DFT results

Calculations on K3Bi3USe8 (R-3m, No. 166) with r²SCAN+rVV10 yield an E(VB) − E(VB−1) in the spin channel of the valence-band maximum of 0.00 eV.
With DFT-r2SCAN, we obtain for Ca2GaRuO6 (P2_1/c, No. 14) an E(VB) − E(VB−1) in the spin channel of the valence-band maximum of 0.17 eV.
Calculations on CsUVCl6 (P312, No. 149) with r²SCAN+U+rVV10 yield an E(VB) − E(VB−1) in the spin channel of the valence-band maximum of 0.00 eV and a ΔE to VB top of opposite spin of 1.48 eV.
With r²SCAN+rVV10, we obtain for Rb2Er2PaS6 (C2/m, No. 12) an E(VB) − E(VB−1) in the spin channel of the valence-band maximum of 2.32 eV and a ΔE to VB top of opposite spin of 2.29 eV.
Calculations on Cu3Zn3(AsO4)4 (P2_1/c, No. 14) with DFT-r2SCAN yield an E(VB) − E(VB−1) in the spin channel of the valence-band maximum of 0.00 eV.
Calculations on CrVO3 (C2) with r²SCAN+U yield an E(VB) − E(VB−1) in the spin channel of the valence-band maximum of 0.05 eV.
With r²SCAN+U, we obtain for Sr2CoO2Cl2 (I4/mmm) an E(VB) − E(VB−1) in the spin channel of the valence-band maximum of 0.38 eV.
With r²SCAN+U, we obtain for Na2GaCrF8 (Cmmm, No. 65) an E(VB) − E(VB−1) in the spin channel of the valence-band maximum of 0.00 eV and a ΔE to VB top of opposite spin of 1.96 eV.
Calculations on Fr2MnSe2 (Ibam) with r²SCAN+rVV10 yield an E(VB) − E(VB−1) in the spin channel of the valence-band maximum of 0.00 eV.
With r²SCAN+U, we obtain for Sr2CoPdO5 (Cmc2_1, No. 36) an E(VB) − E(VB−1) in the spin channel of the valence-band maximum of 0.00 eV.
With r²SCAN+U, we obtain for Sr2CoTiO6 (Fm-3m, No. 225) an E(VB) − E(VB−1) in the spin channel of the valence-band maximum of 0.00 eV.
With r²SCAN+rVV10, we obtain for C17H11Cl2CuN3 (P-1, No. 2) an E(VB) − E(VB−1) in the spin channel of the valence-band maximum of 0.25 eV.
Calculations on Li4Fe2WTeO12 (P1, No. 1) with r²SCAN+U yield an E(VB) − E(VB−1) in the spin channel of the valence-band maximum of 0.06 eV.
With r²SCAN+rVV10, we obtain for C20H28CuNa2O26 (C2/m, No. 12) an E(VB) − E(VB−1) in the spin channel of the valence-band maximum of 1.13 eV and a ΔE to VB top of opposite spin of 0.70 eV.
Calculations on RbRu(NH3)6(ClO4)2Cl2 (R-3, No. 148) with r²SCAN+rVV10 yield an E(VB) − E(VB−1) in the spin channel of the valence-band maximum of 0.00 eV and a ΔE to VB top of opposite spin of 0.46 eV.
Calculations on BaPdF5 (C2/c, No. 15) with DFT-r2SCAN yield an E(VB) − E(VB−1) in the spin channel of the valence-band maximum of 0.66 eV.
With r²SCAN+rVV10, we obtain for Rb2VTe3 (P-1, No. 2) an E(VB) − E(VB−1) in the spin channel of the valence-band maximum of 0.18 eV.
Calculations on SrRuVO6 (P3, No. 143) with DFT-r2SCAN yield an E(VB) − E(VB−1) in the spin channel of the valence-band maximum of 0.04 eV.
With r²SCAN+rVV10, we obtain for RbNaOsCl6 (C2, No. 5) an E(VB) − E(VB−1) in the spin channel of the valence-band maximum of 0.48 eV.
With DFT-r2SCAN, we obtain for AgPdO2 (Pmna, No. 53) an E(VB) − E(VB−1) in the spin channel of the valence-band maximum of 0.00 eV.
With DFT-r2SCAN, we obtain for GdSb2O4I (P4/mmm, No. 123) an E(VB) − E(VB−1) in the spin channel of the valence-band maximum of 0.00 eV.
Calculations on Na6Co(SO4)4·4H2O (P-1) with r²SCAN+U yield an E(VB) − E(VB−1) in the spin channel of the valence-band maximum of 0.03 eV and a ΔE to VB top of opposite spin of 0.05 eV.
Calculations on PdPuO4 (P2_1/c, No. 14) with DFT-r2SCAN yield an E(VB) − E(VB−1) in the spin channel of the valence-band maximum of 0.00 eV.
Calculations on K2Zn2CrSe4 (C2/m, No. 12) with r²SCAN+rVV10 yield an E(VB) − E(VB−1) in the spin channel of the valence-band maximum of 0.21 eV.
With DFT-r2SCAN, we obtain for LaGdN2 (R-3m, No. 166) an E(VB) − E(VB−1) in the spin channel of the valence-band maximum of 0.00 eV.
Calculations on K2FeNp3O12 (C2/m, No. 12) with DFT-r2SCAN yield an E(VB) − E(VB−1) in the spin channel of the valence-band maximum of 0.00 eV and a ΔE to VB top of opposite spin of 0.38 eV.
With r²SCAN+rVV10, we obtain for K2Y2NpSe6 (C2/m, No. 12) an E(VB) − E(VB−1) in the spin channel of the valence-band maximum of 0.00 eV.
Calculations on KNaPaBr6 (P-31c, No. 163) with r²SCAN+rVV10 yield an E(VB) − E(VB−1) in the spin channel of the valence-band maximum of 0.00 eV and a ΔE to VB top of opposite spin of 2.43 eV.
Calculations on Sr3Fe2O5Br2 (I4/mmm) with r²SCAN+U+rVV10 yield an E(VB) − E(VB−1) in the spin channel of the valence-band maximum of 0.00 eV.
Calculations on CaAgF4 (I4_1/a, No. 88) with DFT-r2SCAN yield an E(VB) − E(VB−1) in the spin channel of the valence-band maximum of 0.56 eV.
With DFT-r2SCAN, we obtain for CaMg2TcN4 (Pmn2_1, No. 31) an E(VB) − E(VB−1) in the spin channel of the valence-band maximum of 0.00 eV.
With r²SCAN+U, we obtain for Ba3U2PuO9 (Cm, No. 8) an E(VB) − E(VB−1) in the spin channel of the valence-band maximum of 0.02 eV and a ΔE to VB top of opposite spin of 2.90 eV.